Relaxed structures from a DFT study of interstitial O at the perfect screw dislocation in Ge (Fd-3m)

They can include metastable forms and reference structures, such as a clean host or a free molecule. Learned potentials proposed many of the starting structures, and made any amorphous part.

The defect in the dipole's cell (Ge576O), relaxed in r2SCAN:
577
Lattice="21.2816 -19.7002 2.0054 20.7081 19.7002 -2.014 0 0 16.0607" pbc="T T T"
Ge 30.17 10.252 -0.999
Ge 27.836 9.48 -0.767
Ge 13.867 6.904 -0.659
Ge 13.871 9.362 -0.725
Ge 25.52 6.194 -0.555
Ge 16.188 10.205 -0.584
Ge 23.174 10.287 -0.563
Ge 16.187 12.665 -0.552
Ge 25.486 13.591 -0.604
Ge 18.553 6.138 -0.487
Ge 20.867 6.983 -0.474
Ge 20.856 9.442 -0.521
Ge 23.166 12.748 -0.513
Ge 18.502 13.507 -0.474
Ge 18.586 3.68 -0.34
Ge 18.477 15.966 -0.341
Ge 20.783 16.822 -0.316
Ge 20.719 19.278 -0.061
Ge 14.191 -0.475 0.05
Ge 16.448 0.379 -0.032
Ge 40.814 0.403 -0.003
Ge 5.839 0.472 0.084
Ge 33.913 2.627 0.188
Ge 30.095 0.556 0.31
Ge 25.755 -3.662 0.412
Ge 14.116 -2.939 0.374
Ge 5.716 2.921 0.373
Ge 36.145 3.626 0.364
Ge 28.074 -2.815 0.555
Ge 8.048 3.671 0.628
Ge 11.826 -6.296 0.748
Ge 11.836 -3.876 0.668
Ge 8.047 6.15 0.732
Ge 30.461 -6.97 0.87
Ge 31.342 6.964 0.876
Ge 10.36 9.421 1.01
Ge 31.359 9.427 0.953
Ge 9.472 -6.987 1.087
Ge 10.361 6.953 1.091
Ge 32.775 -6.166 1.226
Ge 28.988 6.277 1.229
Ge 12.696 10.195 1.235
Ge 32.77 -3.685 1.325
Ge 28.993 3.858 1.325
Ge 26.675 10.291 1.292
Ge 26.674 12.759 1.35
Ge 7.064 -2.774 1.44
Ge 12.754 2.798 1.405
Ge 15.051 6.107 1.398
Ge 17.362 9.401 1.441
Ge 24.349 9.471 1.427
Ge 15.012 13.486 1.439
Ge 22.04 6.167 1.541
Ge 17.371 6.942 1.493
Ge 24.355 7.012 1.463
Ge 19.679 10.243 1.485
Ge 19.669 12.701 1.528
Ge 21.982 13.546 1.519
Ge 4.749 -3.64 1.563
Ge 35.1 -2.927 1.579
O 32.845 2.646 1.638
Ge 26.711 2.916 1.595
Ge 15.072 3.645 1.551
Ge 10.755 -0.568 1.674
Ge 19.76 2.855 1.704
Ge 22.065 3.707 1.682
Ge 21.95 16.004 1.661
Ge 34.973 -0.472 1.853
Ge 26.64 0.452 1.914
Ge 17.541 -0.455 2.037
Ge 24.38 -0.398 1.995
Ge 2.293 0.439 1.985
Ge 12.972 0.37 1.964
Ge 19.843 0.402 1.984
Ge 37.299 0.368 1.973
Ge 6.975 -0.34 2.114
Ge 20.038 -16.841 2.271
Ge 22.345 -15.985 2.296
Ge 22.237 -3.699 2.304
Ge 17.595 -2.912 2.279
Ge 24.543 -2.844 2.349
Ge 22.321 -13.526 2.432
Ge 19.955 -7.001 2.439
Ge 22.27 -6.156 2.449
Ge 15.287 -3.756 2.383
Ge 37.25 2.815 2.36
Ge 4.545 3.741 2.386
Ge 17.659 -12.764 2.476
Ge 24.636 -12.685 2.51
Ge 17.649 -10.303 2.527
Ge 24.634 -10.224 2.544
Ge 19.967 -9.46 2.483
Ge 15.301 -6.214 2.523
Ge 15.339 -13.608 2.563
Ge 26.956 -6.921 2.62
Ge 10.626 -2.893 2.614
Ge 12.985 -9.499 2.735
Ge 26.951 -9.379 2.685
Ge 12.988 -7.048 2.742
Ge 29.309 -3.649 2.694
Ge 29.293 -6.123 2.814
Ge 9.202 3.007 2.762
Ge 32.524 6.166 2.835
Ge 9.105 0.597 3.046
Ge 30.094 0.617 2.954
Ge 32.376 3.722 3.005
Ge 30.173 10.263 3.022
Ge 33.98 -7.051 3.231
Ge 8.298 -6.13 3.165
Ge 11.55 6.114 3.17
Ge 8.316 -3.655 3.283
Ge 30.061 3.022 3.341
Ge 11.554 3.643 3.315
Ge 27.837 7.024 3.3
Ge 13.864 9.399 3.296
Ge 27.841 9.483 3.281
Ge 31.619 -2.879 3.355
Ge 13.873 6.933 3.363
Ge 16.19 10.215 3.43
Ge 23.171 10.277 3.449
Ge 25.483 13.578 3.397
Ge 18.547 6.128 3.525
Ge 25.518 6.2 3.47
Ge 20.862 6.975 3.536
Ge 20.854 9.434 3.49
Ge 16.18 12.674 3.459
Ge 23.165 12.737 3.497
Ge 18.496 13.515 3.542
Ge 36.28 -3.754 3.578
Ge 3.545 -2.837 3.631
Ge 16.264 2.817 3.618
Ge 25.538 3.741 3.598
Ge 38.589 -2.913 3.688
Ge 23.234 2.892 3.712
Ge 18.576 3.668 3.67
Ge 18.471 15.975 3.678
Ge 20.777 16.826 3.704
Ge 38.535 -0.454 3.926
Ge 27.97 -0.34 3.872
Ge 3.381 -0.393 3.982
Ge 21.006 -0.422 4.023
Ge 16.31 0.37 3.989
Ge 23.289 0.437 3.992
Ge 33.949 0.401 3.991
Ge 40.836 0.401 3.983
Ge 20.696 19.28 3.981
Ge 13.991 -0.491 4.099
Ge 5.638 0.459 4.065
Ge 23.523 -16.808 4.274
Ge 18.856 -16.028 4.318
Ge 18.764 -3.732 4.303
Ge 21.07 -2.877 4.279
Ge 31.746 -0.555 4.309
Ge 18.79 -6.19 4.44
Ge 25.742 -3.642 4.424
Ge 14.113 -2.939 4.388
Ge 5.714 2.922 4.388
Ge 36.062 3.652 4.439
Ge 18.832 -13.568 4.462
Ge 25.808 -13.502 4.52
Ge 21.149 -12.722 4.451
Ge 21.141 -10.26 4.494
Ge 23.46 -9.418 4.536
Ge 16.475 -7.03 4.518
Ge 23.453 -6.955 4.483
Ge 28.057 -2.776 4.543
Ge 14.166 -12.79 4.628
Ge 16.479 -9.49 4.552
Ge 25.772 -6.109 4.581
Ge 11.78 -3.689 4.644
Ge 28.129 -12.687 4.694
Ge 14.164 -10.334 4.692
Ge 28.13 -10.229 4.709
Ge 11.781 -6.168 4.749
Ge 33.756 2.804 4.711
Ge 7.993 3.859 4.684
Ge 8.002 6.279 4.762
Ge 30.466 -6.983 4.891
Ge 31.34 6.977 4.913
Ge 30.458 -9.445 4.964
Ge 10.365 9.429 5.025
Ge 31.347 9.437 4.98
Ge 9.466 -6.969 5.112
Ge 10.357 6.968 5.099
Ge 32.82 -6.291 5.224
Ge 32.83 -3.869 5.298
Ge 29.022 6.167 5.27
Ge 12.693 10.212 5.279
Ge 26.656 10.318 5.307
Ge 7.075 -2.817 5.419
Ge 28.955 3.693 5.43
Ge 15.05 6.09 5.41
Ge 24.342 9.472 5.444
Ge 26.656 12.773 5.37
Ge 12.765 2.759 5.452
Ge 17.371 6.933 5.507
Ge 24.344 7.012 5.481
Ge 17.364 9.395 5.451
Ge 19.682 10.24 5.497
Ge 19.675 12.701 5.536
Ge 15.015 13.485 5.463
Ge 21.991 13.548 5.529
Ge 4.757 -3.662 5.562
Ge 35.11 -2.932 5.587
Ge 26.652 2.918 5.644
Ge 15.081 3.622 5.57
Ge 22.031 6.171 5.556
Ge 9.074 0.55 5.687
Ge 19.752 2.858 5.715
Ge 22.057 3.713 5.694
Ge 21.964 16.009 5.669
Ge 35.181 -0.466 5.893
Ge 26.825 0.47 5.901
Ge 17.536 -0.457 6.002
Ge 6.859 -0.388 5.977
Ge 24.509 -0.392 6.008
Ge 19.819 0.402 5.971
Ge 37.442 0.376 5.997
Ge 12.855 0.325 6.128
Ge 2.289 0.436 6.052
Ge 20.048 -16.845 6.28
Ge 22.354 -15.994 6.304
Ge 22.245 -3.69 6.324
Ge 17.587 -2.912 6.284
Ge 22.328 -13.534 6.445
Ge 15.283 -3.761 6.402
Ge 24.556 -2.838 6.376
Ge 37.285 2.82 6.358
Ge 4.543 3.74 6.398
Ge 17.658 -12.753 6.495
Ge 24.642 -12.691 6.524
Ge 17.651 -10.294 6.546
Ge 19.969 -9.453 6.502
Ge 19.96 -6.995 6.459
Ge 15.3 -6.219 6.53
Ge 22.276 -6.15 6.467
Ge 15.338 -13.589 6.602
Ge 24.633 -10.232 6.558
Ge 26.95 -6.951 6.628
Ge 9.204 2.874 6.628
Ge 12.976 -9.497 6.722
Ge 26.959 -9.417 6.693
Ge 12.978 -7.037 6.706
Ge 29.27 -3.659 6.677
Ge 29.273 -6.131 6.821
Ge 10.628 -3.021 6.778
Ge 32.494 3.654 6.78
Ge 32.518 6.128 6.85
Ge 31.718 -0.607 6.945
Ge 30.165 10.265 7.041
Ge 10.727 -0.612 7.062
Ge 8.277 -6.126 7.191
Ge 31.622 -3.019 7.223
Ge 11.529 6.108 7.176
Ge 33.975 -7.03 7.296
Ge 8.277 -3.657 7.331
Ge 11.514 3.635 7.297
Ge 27.823 7.043 7.273
Ge 13.872 9.361 7.303
Ge 27.83 9.491 7.27
Ge 30.179 2.883 7.41
Ge 13.867 6.903 7.37
Ge 16.191 10.199 7.441
Ge 25.486 13.592 7.427
Ge 18.553 6.138 7.544
Ge 25.513 6.198 7.482
Ge 20.856 9.442 7.509
Ge 23.174 10.287 7.468
Ge 16.192 12.656 7.467
Ge 23.166 12.748 7.517
Ge 36.279 -3.758 7.589
Ge 3.569 -2.841 7.635
Ge 16.282 2.826 7.646
Ge 25.504 3.741 7.642
Ge 20.867 6.983 7.557
Ge 18.504 13.505 7.553
Ge 38.584 -2.912 7.713
Ge 23.207 2.891 7.73
Ge 18.587 3.681 7.691
Ge 18.483 15.963 7.684
Ge 20.788 16.82 7.711
Ge 33.854 0.327 7.859
Ge 38.534 -0.458 7.992
Ge 3.524 -0.393 8.002
Ge 20.979 -0.423 8.013
Ge 27.848 -0.388 8.035
Ge 16.45 0.38 7.999
Ge 23.279 0.434 7.961
Ge 40.816 0.403 8.026
Ge 20.728 19.275 7.963
Ge 14.192 -0.474 8.08
Ge 5.841 0.472 8.112
Ge 23.518 -16.806 8.298
Ge 18.879 -16.021 8.326
Ge 18.755 -3.727 8.315
Ge 21.061 -2.877 8.292
Ge 30.064 0.551 8.327
Ge 25.75 -3.664 8.442
Ge 14.116 -2.938 8.404
Ge 5.719 2.92 8.4
Ge 36.074 3.624 8.427
Ge 18.842 -13.564 8.472
Ge 25.811 -13.502 8.544
Ge 21.155 -12.72 8.461
Ge 21.144 -10.262 8.507
Ge 23.461 -9.42 8.55
Ge 16.466 -7.029 8.536
Ge 23.451 -6.961 8.499
Ge 18.781 -6.186 8.454
Ge 16.473 -9.489 8.57
Ge 25.771 -6.126 8.593
Ge 28.068 -2.817 8.587
Ge 33.76 2.753 8.583
Ge 14.146 -12.771 8.651
Ge 14.145 -10.303 8.709
Ge 11.837 -3.875 8.699
Ge 8.05 3.67 8.657
Ge 28.124 -12.665 8.761
Ge 28.126 -10.212 8.755
Ge 11.826 -6.295 8.779
Ge 8.047 6.149 8.761
Ge 30.462 -6.972 8.899
Ge 31.343 6.981 8.924
Ge 30.463 -9.439 8.98
Ge 10.36 9.418 9.039
Ge 31.354 9.441 8.992
Ge 9.47 -6.977 9.122
Ge 10.361 6.951 9.12
Ge 32.776 -6.17 9.254
Ge 28.991 6.283 9.261
Ge 12.697 10.19 9.264
Ge 26.671 10.296 9.328
Ge 32.776 -3.691 9.354
Ge 12.754 2.799 9.435
Ge 28.98 3.863 9.357
Ge 15.05 6.107 9.429
Ge 26.672 12.764 9.384
Ge 7.064 -2.774 9.469
Ge 17.37 6.942 9.524
Ge 24.352 7.015 9.499
Ge 17.362 9.401 9.471
Ge 24.346 9.475 9.46
Ge 19.679 10.243 9.516
Ge 15.02 13.462 9.461
Ge 21.982 13.546 9.549
Ge 4.75 -3.64 9.593
Ge 35.111 -2.945 9.603
Ge 26.701 2.921 9.636
Ge 15.072 3.646 9.582
Ge 22.038 6.168 9.575
Ge 19.669 12.701 9.558
Ge 10.756 -0.567 9.704
Ge 19.754 2.857 9.74
Ge 22.056 3.709 9.722
Ge 21.95 16.003 9.691
Ge 34.99 -0.495 9.882
Ge 24.374 -0.399 10.03
Ge 2.299 0.438 10.012
Ge 12.972 0.37 9.995
Ge 19.842 0.403 10.016
Ge 37.309 0.37 10.004
Ge 26.631 0.456 9.951
Ge 17.541 -0.454 10.069
Ge 6.975 -0.34 10.144
Ge 20.048 -16.841 10.299
Ge 22.352 -15.984 10.324
Ge 22.236 -3.7 10.335
Ge 17.595 -2.911 10.31
Ge 15.288 -3.755 10.414
Ge 24.541 -2.845 10.38
Ge 37.268 2.819 10.374
Ge 4.551 3.741 10.414
Ge 22.323 -13.526 10.462
Ge 17.657 -12.766 10.505
Ge 24.637 -12.685 10.539
Ge 19.966 -9.461 10.514
Ge 19.954 -7.001 10.47
Ge 22.269 -6.157 10.48
Ge 15.336 -13.608 10.6
Ge 17.648 -10.304 10.558
Ge 24.634 -10.225 10.574
Ge 15.301 -6.212 10.554
Ge 10.626 -2.892 10.645
Ge 26.951 -9.381 10.715
Ge 26.955 -6.923 10.65
Ge 29.308 -3.655 10.722
Ge 32.543 3.638 10.678
Ge 12.983 -9.495 10.769
Ge 12.988 -7.044 10.774
Ge 29.293 -6.129 10.843
Ge 9.201 3.007 10.793
Ge 32.544 6.109 10.841
Ge 30.096 0.595 10.965
Ge 9.104 0.597 11.077
Ge 30.171 10.272 11.056
Ge 8.296 -6.123 11.199
Ge 11.549 6.114 11.2
Ge 33.981 -7.058 11.259
Ge 8.314 -3.65 11.316
Ge 30.197 3.003 11.271
Ge 11.553 3.643 11.345
Ge 27.842 7.022 11.333
Ge 13.864 9.399 11.328
Ge 27.841 9.483 11.312
Ge 31.62 -2.897 11.382
Ge 13.872 6.933 11.394
Ge 25.481 13.58 11.43
Ge 25.52 6.201 11.502
Ge 20.852 9.436 11.522
Ge 16.189 10.213 11.463
Ge 23.169 10.28 11.482
Ge 16.181 12.672 11.493
Ge 23.163 12.739 11.529
Ge 36.299 -3.788 11.589
Ge 25.541 3.743 11.639
Ge 18.544 6.13 11.557
Ge 20.86 6.977 11.568
Ge 18.496 13.514 11.573
Ge 38.597 -2.919 11.713
Ge 3.545 -2.837 11.661
Ge 16.261 2.818 11.651
Ge 23.236 2.893 11.748
Ge 18.571 3.67 11.705
Ge 18.472 15.974 11.709
Ge 20.777 16.826 11.735
Ge 38.555 -0.459 11.946
Ge 27.969 -0.343 11.901
Ge 3.381 -0.393 12.012
Ge 16.309 0.371 12.021
Ge 23.289 0.438 12.027
Ge 33.972 0.353 12.014
Ge 40.852 0.399 12.007
Ge 20.698 19.28 12.013
Ge 13.99 -0.49 12.13
Ge 21.006 -0.422 12.056
Ge 5.639 0.459 12.095
Ge 23.532 -16.808 12.3
Ge 18.872 -16.029 12.341
Ge 18.765 -3.732 12.334
Ge 21.071 -2.877 12.311
Ge 31.752 -0.576 12.325
Ge 14.113 -2.938 12.419
Ge 5.714 2.922 12.42
Ge 36.08 3.642 12.443
Ge 18.836 -13.568 12.489
Ge 25.809 -13.503 12.549
Ge 21.152 -12.721 12.48
Ge 21.142 -10.26 12.524
Ge 16.475 -7.03 12.549
Ge 23.453 -6.955 12.514
Ge 18.79 -6.19 12.471
Ge 25.743 -3.642 12.454
Ge 16.479 -9.49 12.583
Ge 23.461 -9.417 12.566
Ge 25.773 -6.11 12.611
Ge 28.06 -2.78 12.571
Ge 33.764 2.79 12.552
Ge 14.165 -12.788 12.656
Ge 28.13 -12.688 12.724
Ge 14.164 -10.332 12.724
Ge 28.129 -10.231 12.739
Ge 11.78 -3.687 12.675
Ge 7.992 3.859 12.715
Ge 11.78 -6.166 12.781
Ge 8.001 6.279 12.793
Ge 30.465 -6.99 12.92
Ge 31.354 6.956 12.919
Ge 30.458 -9.45 12.994
Ge 31.355 9.422 12.995
Ge 9.464 -6.962 13.145
Ge 10.356 6.968 13.13
Ge 10.364 9.429 13.057
Ge 32.82 -6.303 13.253
Ge 32.83 -3.886 13.325
Ge 29.042 6.149 13.287
Ge 12.693 10.211 13.311
Ge 26.656 10.317 13.338
Ge 29.056 3.67 13.417
Ge 15.049 6.091 13.442
Ge 26.656 12.772 13.401
Ge 7.074 -2.815 13.452
Ge 12.763 2.76 13.483
Ge 17.369 6.936 13.54
Ge 24.345 7.013 13.512
Ge 17.362 9.398 13.486
Ge 24.342 9.473 13.475
Ge 19.681 10.242 13.53
Ge 15.014 13.483 13.499
Ge 4.755 -3.66 13.595
Ge 35.13 -2.996 13.59
Ge 15.078 3.623 13.602
Ge 22.031 6.171 13.586
Ge 19.673 12.702 13.57
Ge 21.989 13.55 13.562
Ge 9.073 0.55 13.719
Ge 19.752 2.858 13.747
Ge 26.718 2.921 13.65
Ge 22.057 3.713 13.726
Ge 21.961 16.01 13.702
Ge 35.238 -0.556 13.867
Ge 26.84 0.472 13.934
Ge 17.536 -0.457 14.033
Ge 6.857 -0.387 14.009
Ge 24.519 -0.389 14.039
Ge 19.819 0.403 14.003
Ge 37.466 0.364 14.012
Ge 2.29 0.436 14.084
Ge 12.854 0.325 14.159
Ge 20.067 -16.846 14.299
Ge 22.366 -15.993 14.329
Ge 17.587 -2.911 14.315
Ge 15.283 -3.761 14.432
Ge 22.249 -3.689 14.354
Ge 24.562 -2.836 14.406
Ge 37.317 2.815 14.357
Ge 4.542 3.74 14.43
Ge 22.33 -13.534 14.475
Ge 17.662 -12.756 14.523
Ge 19.97 -9.453 14.532
Ge 19.961 -6.994 14.489
Ge 22.277 -6.149 14.498
Ge 15.344 -13.597 14.622
Ge 24.644 -12.691 14.554
Ge 17.652 -10.295 14.575
Ge 24.633 -10.233 14.588
Ge 15.301 -6.218 14.56
Ge 32.507 3.645 14.635
Ge 26.959 -9.418 14.723
Ge 12.979 -7.036 14.736
Ge 26.95 -6.953 14.658
Ge 29.271 -3.666 14.705
Ge 9.202 2.874 14.66
Ge 12.978 -9.496 14.751
Ge 29.273 -6.136 14.85
Ge 10.627 -3.021 14.809
Ge 32.533 6.113 14.856
Ge 31.729 -0.621 14.962
Ge 10.726 -0.612 15.093
Ge 8.276 -6.124 15.223
Ge 31.621 -3.027 15.247
Ge 11.529 6.109 15.208
Ge 33.974 -7.031 15.329
Ge 11.512 3.635 15.329
Ge 27.833 7.029 15.291
Ge 8.276 -3.655 15.364
Ge 30.228 2.878 15.444
Ge 36.277 -3.76 15.629
Ge 25.535 3.737 15.65
Ge 38.582 -2.914 15.745
Ge 3.566 -2.84 15.667
Ge 16.281 2.825 15.676
Ge 33.93 0.217 15.777
Ge 23.228 2.892 15.75
Ge 38.533 -0.46 16.023
Ge 3.521 -0.392 16.036
Ge 20.982 -0.422 16.042
Ge 23.283 0.435 15.989
Ge 27.875 -0.384 16.063
Ge 23.516 -16.806 16.331
Ge 18.9 -16.023 16.338
Ge 18.757 -3.726 16.345
Ge 21.063 -2.876 16.321
Ge 18.843 -13.566 16.5
Ge 21.156 -12.72 16.491
Ge 21.145 -10.261 16.537
Ge 23.453 -6.96 16.53
Ge 18.782 -6.186 16.485
Ge 25.81 -13.502 16.575
Ge 16.475 -9.489 16.599
Ge 23.462 -9.419 16.58
Ge 16.467 -7.03 16.565
Ge 25.773 -6.124 16.624
Ge 14.155 -12.774 16.67
Ge 14.148 -10.306 16.736
Ge 28.123 -12.665 16.792
Ge 28.126 -10.211 16.785
Ge 30.462 -9.437 17.012
